First-principles data

Task: estimate the G0W0+BSE result for CsRbHOCl (P1) (ε_biax = +0.75% in the (001) plane).
Answer: lowest direct exciton binding energy 1.109 eV, EX (lowest bright state) 4.970 eV and refractive index n at 589 nm with electron-hole interaction 1.618

Q: What does G0W0+BSE give for CsCl2 (C2/m) (using the CsBr2 cell parameters)?
A: The lowest direct exciton binding energy is 3.092 eV and the EX (lowest bright state) is 3.901 eV.